Fe1 Te4 V4 (space group I4/m) was studied in PET-OMat-S (machine-learned potential), where its formation energy equals -0.29 eV/atom.

Within MACE-MPA-0 (machine-learned potential), La4 Sb1 Sn1 Te2 (space group P2/m) is found to have a formation energy of -1.37 eV/atom.

Cd3 Fe1 Ir4 (space group P4/mmm) was studied in DFT-r2SCAN, where its formation energy equals 0.21 eV/atom.

Within DFT-r2SCAN, an atomically thin sheet of Ga3 In3 Se4 Te2 is found to have a formation energy of -0.56 eV/atom.

Cs1 F2 I1 (space group P63/mmc) was studied in DFT-HSE06, where its formation energy equals -1.98 eV/atom.

Au1 Li1 Se1 (space group Cmcm) was studied in DFT-HSE06, where its formation energy equals -0.73 eV/atom.

Al1 Au1 Sr2 (space group R3m) was studied in vdW-DF-cx (remark: doubtful: it includes the strain energy of another functional's geometry), where its formation energy equals -0.45 eV/atom.

Co1 Cu1 Pd1 Y4 (space group P2/m) was studied in DFT-PBEsol, where its formation energy equals -0.29 eV/atom.

Cs1 F6 K1 Te1 (space group P312) was studied in DFT-HSE06, where its formation energy equals -2.51 eV/atom.

Ni1 Pt1 Si1 (space group P4/nmm) was studied in rMS-RPBEl, where its formation energy equals -0.66 eV/atom.

Au1 Cu2 Ga1 Se4 (space group I-42m) was studied in DFT-r2SCAN, where its formation energy equals -0.31 eV/atom.

Within PET-OMat-S (machine-learned potential), Al1 Bi1 Te1 (space group Cmc21) is found to have a formation energy of -0.09 eV/atom.

Bi1 O6 Sb1 Sr2 (space group C2/m) was studied in SevenNet-l3i5 (machine-learned potential), where its formation energy equals -2.05 eV/atom.

As2 B1 Ga1 (space group Pmc21) was studied in DFT-PBEsol, where its formation energy equals -0.06 eV/atom.

Within PET-MAD-S 1.6 (machine-learned potential), CaCuSb (space group P63/mmc) is found to have a formation energy of -0.79 eV/atom.

V4CrCo3 (space group P4/mmm) was studied in DFT-r2SCAN (remark: doubtful: it includes the strain energy of another functional's geometry), where its formation energy equals -0.10 eV/atom.

Within PET-OMat-S (machine-learned potential), B2 NiMn is found to have a formation energy of -0.07 eV/atom.

Nb1 O7 Sb3 (space group C2221) was studied in mBEEF (remark: doubtful: it includes the strain energy of another functional's geometry), where its formation energy equals -1.77 eV/atom.

C4 Mo1 Si1 W2 (space group P3m1) (P3m1 order with 30% unlike pairs) was studied in DFT-r2SCAN, where its formation energy equals 0.33 eV/atom.

Co4 Ir1 (space group I4/m) was studied in PET-OMat-S (machine-learned potential), where its formation energy equals 0.04 eV/atom.

Nb4ZrB6 (space group Cmmm) was studied in DFT-r2SCAN, where its formation energy equals -0.89 eV/atom.

Mg1 Pb1 Te4 Zn2 (space group Amm2) was studied in DFT-r2SCAN, where its formation energy equals -0.53 eV/atom.

Within MACE-MPA-0 (machine-learned potential), Cd2 In1 Sn1 (space group P21/m) is found to have a formation energy of 0.04 eV/atom.

Within DFT-PBEsol, La1 Nb2 Sc1 Si2 (space group Ima2) (remark: doubtful: it relaxed to a cell whose proportions differ from the given one's by over 8%) is found to have a formation energy of -0.58 eV/atom.